{"formula": "YOF(0001) covered by W(110)", "xc": "r2SCAN+rVV10", "spacing [Å]": 2.25}
{"formula": "I4/m Nb5Se4(100) on I-42d CuGaS2(103)", "xc": "r2SCAN+rVV10 with HSE06 band edges", "remark": "this method failed a lab check: a barrier's change between two metals on one substrate", "electron barrier [eV]": 1.16, "hole barrier [eV]": 1.02}
{"formula": "cubic C(111)/CuInS2(101) heterointerface", "xc": "r2SCAN+rVV10 with HSE06 band edges", "valence offset (film less substrate) [eV]": -0.776, "conduction offset (film less substrate) [eV]": 3.34}
{"formula": "W5Si3(110) on Al(111)", "xc": "r2SCAN+rVV10", "work of separation [J/m²]": 3.54, "shortest distance across [Å]": 2.62, "contact potential [eV]": 0.521}
{"formula": "PrNbO4(010) on cubic C(111)", "xc": "r2SCAN+rVV10", "shortest distance across [Å]": 1.43}
{"formula": "Ba3SnO(110) on MgAl2O4(110)", "xc": "r2SCAN+rVV10", "shortest distance across [Å]": 2.51, "interface dipole [eV]": -0.860}
{"formula": "HfGe2(010) on CoAsS(010)", "xc": "r2SCAN+rVV10", "shortest distance across [Å]": 2.46, "interface dipole [eV]": -1.24}
{"formula": "In4Sn3O12(001) on hexagonal MoTe2(0001), lattice match 2", "xc": "r2SCAN+rVV10", "work of separation [J/m²]": 0.501, "shortest distance across [Å]": 2.88, "interface dipole [eV]": 0.774}
{"formula": "ZnWO4(010)/SnO2(100) heterointerface", "xc": "r2SCAN+rVV10 with HSE06 band edges", "valence offset (film less substrate) [eV]": 0.0917, "conduction offset (film less substrate) [eV]": 1.59}
{"formula": "R-3m AgScO2(01-12) on Fm-3m CsH(100)", "xc": "r2SCAN+rVV10 with HSE06 band edges", "valence offset (film less substrate) [eV]": -0.422, "conduction offset (film less substrate) [eV]": -0.122}
{"formula": "In0.8125Ga0.1875As0.75P0.25/InAs1−xPx (x = 0.4375) heterojunction, coherently strained to (001)-oriented InAs0.25P0.75", "xc": "HSE06 + spin-orbit coupling", "electron barrier from the first layer into the second [eV]": 0.0634, "hole barrier from the first layer into the second [eV]": 0.0387, "calculated first layer's gap [eV]": 0.653, "calculated second layer's gap [eV]": 0.756}
{"formula": "Al5C3N(0001) on Si(111)", "xc": "r2SCAN+rVV10", "shortest distance across [Å]": 1.97}
{"formula": "Mo2N(101) covered by W(110)", "xc": "r2SCAN+rVV10", "work of separation [J/m²]": 4.76, "work of adhesion (at most twice the metal's surface energy) [J/m²]": 4.76, "contact angle [degrees]": 77.5, "spacing [Å]": 1.39}
{"formula": "HfGeO4(001) on HgCdTe2(001) [zincblende (100)]", "xc": "r2SCAN+rVV10", "work of separation [J/m²]": 0.296, "shortest distance across [Å]": 2.82, "interface dipole [eV]": 0.00287}
{"formula": "CdO(100)/tetragonal BaTiO3(110) heterointerface", "xc": "r2SCAN+rVV10 with HSE06 band edges", "valence offset (film less substrate) [eV]": 0.176, "conduction offset (film less substrate) [eV]": -2.23}
{"formula": "Ca5Si3/Si(111) stack", "xc": "r2SCAN meta-GGA", "interface energy [J/m²]": 0.456}